a-GaZnO (Ga:Zn = 1:1), Zn atom (bonded to 4 O; 3.77 Å from the defect) at interstitial H (charge -1; as a hydroxyl; nearest metals Ga at 2.2 Å, Ga at 2.4 Å, Zn at 2.4 Å, Zn at 2.6 Å and Zn at 2.7 Å); r2SCAN (remark: not checked against measurements; a learned potential made the glass; metals trap two of the electrons, and in HSE06 such forms are almost never as stable as charge +1; includes a lasting rearrangement of the glass; without the cell's charged background, about 0.2 eV higher per unit of positive charge; with the core hole its sign may differ); Zn 1s XPS binding energy shift (initial-state approximation) referenced to the mean of all Zn sites in the defect-free film: 0.01 eV; defect-induced initial-state shift in the Zn 1s binding energy of the same atom: -0.10 eV